DFT results

Crystal	Symmetry	System	Theory	Remark	Result	experimental value
TiTaPtZn	P4mm	-	DFT (PBEsol)	-	volume 15.6 Å³/atom	-
GeSi2	Imma	at 6 GPa	DFT (PBE)	doubtful	mean electron mass 0.30 m_e	-
rock-salt RbBr	-	-	GW (G₀W₀@PBE)	-	calculated band gap 6.68 eV	band gap = 7.4 eV (rocksalt)
CdI2-type PdTe₂	-	-	DFT (PBEsol)	-	lowest optical phonon at the zone centre (negative if imaginary) 74.84 cm⁻¹	-
ordered Zr₀.₂₅Ti₀.₇₅O₂	Cm	P = 10 GPa	GFN1-xTB (tight binding)	-	volume 10.6 Å³/atom	-
tetragonal BaNi₂As₂	-	uniaxial [110] strain of -2.4%	MACE-MPA-0 (machine-learned potential)	-	volume 20.1 Å³/atom	-
ordered CdS₀.₅Se₀.₅	P3m1	P3m1 ordering, 50% unlike pairs	DFT (PBEsol)	-	volume 26.5 Å³/atom	-
Sr3ZrTi2O9	P-3m1	-	MACE-MPA-0+D3(BJ) (machine-learned potential)	-	elastic constant C44 108.8 GPa	-
stibiocolumbite (SbNbO₄)	-	biaxial ε∥ = +1%, (001) plane	DFT (r2SCAN)	-	longest distance from Sb to its first shell of neighbours 2.624 Å	-
ordered Mg₀.₅Zn₀.₅O	R3̄m	-	rigid-ion Morse (force field)	-	energy relative to the Cm structure -95.47 meV/atom	-
ZrSi₃Ge₄	Pmm2	-	DFT (PBEsol)	-	energy of formation 0.21 eV/atom	-
NbMo₂CrN₄	P2/m	biaxial ε∥ = -1.5%, (100) plane	MACE-MPA-0 (machine-learned potential)	-	volume 9.7 Å³/atom	-
AgBr	Fm3̄m	in the AgCl lattice	PBE+D3	-	bulk modulus 83 GPa	unstrained AgBr (rock salt, Fm-3m): bulk modulus = 40.5 GPa (single crystal, 300 K, adiabatic, from single-crystal elastic constants, ultrasonic pulse)
willemite-II Si₃N₄	-	-	hybrid DFT (HSE06)	-	calculated band gap 5.49 eV	Si3N4 (amorphous): band gap = 5.0 eV (approximate value)
Fe₄ZnB₄Si	Cmmm	AFM stacking of FM (001) layers	DFT (PBEsol)	-	density 6.979 g/cm³; mean distance to the nearest neighbour 1.979 Å	-
NbSn₂SSe₅	-	sheet, -1% in-plane biaxial strain	DFT (PBE)	doubtful	work function 5.30 eV	-
wurtzite Si₀.₅Ge₀.₅	P6₃mc	-	DFT-LDA	-	bulk modulus 86 GPa	-
PbTe	-	sheet	BLYP	-	electron affinity 3.18 eV	-
Ni₆TlIn₃	P6₃/mmc	-	DFT (PBE)	-	net moment 0.00 μB/atom	-
TiNbO₄	P4̄m2	in the ScNbO₄ lattice	DFT (PBE)	-	calculated band gap 0.00 eV	-
CaZn2P2	P-3m1	+2% biaxial strain in the (0001) plane	DFT-LDA	-	hole mass (harmonic mean over directions) 0.235 m_e; energy relative to the unstrained cell 8.168 meV/atom; mean in-plane stress, positive in tension 3.507 GPa	-
ordered Hf₀.₇₅Zr₀.₂₅O₂	P4̄2m	biaxial ε∥ = -0.75%, (001) plane	PET-OMAD-S (machine-learned potential)	-	volume 10.8 Å³/atom	-
Li4MgCdO4	C2/m	-	DFT (PBEsol)	-	volume 10.9 Å³/atom	-
Zr₁₁VO₂₄	Pmm2	biaxial ε∥ = +2%, (001) plane	DFT (PBE)	-	largest spin moment on one atom 0.728 μB; energy relative to the unstrained cell 13.47 meV/atom; mean in-plane stress, positive in tension 9.139 GPa	-
Ti₃Ta₂Nb₃C₄	P3m1	biaxial ε∥ = +2.4%, (0001) plane	PET-OMAD-S (machine-learned potential)	-	volume 13.8 Å³/atom	-
SrPbTa₂O₆	Fm3̄m	-	DFT (PBE)	-	density 9.248 g/cm³; mean distance to the nearest neighbour 2.205 Å; lattice constant a 8.147 Å; mean distance from the Ta site to its 6 nearest neighbours 2.037 Å	-
CsAuBr2Cl	Cm	-	HSE06@PBE	doubtful: the step to a band edge, which was taken from another method's bands, may not hold here	calculated band gap 0.66 eV	-
Nb₃V₂N₅	Amm2	-	DFT (PBEsol)	-	longest distance from Nb to its first shell of neighbours 2.186 Å	-
CoAgNi	P3m1	-	rev-vdW-DF2	doubtful	density of states within about 0.4 eV of the Fermi level 1.145 states/eV per atom; largest spin moment on one atom 1.723 μB	-
GeSiCSn	Pmn21	+2% uniaxial strain along [001]	DFT (PBEsol)	-	lattice constant a 3.708 Å; lattice constant b 7.353 Å; lattice constant c 5.377 Å; density 5.242 g/cm³; mean distance to the nearest neighbour 2.085 Å; shortest distance from C to its first shell of neighbours 1.882 Å	-
TaNb3N4	R-3m	-	DFT (r2SCAN)	-	density of states within about 0.2 eV of the Fermi level 0.441 states/eV per atom	-
Li4SrSe2I2	P4/mmm	-	LAK	doubtful: it includes the strain energy of another functional's geometry	energy of formation -1.54 eV/atom	-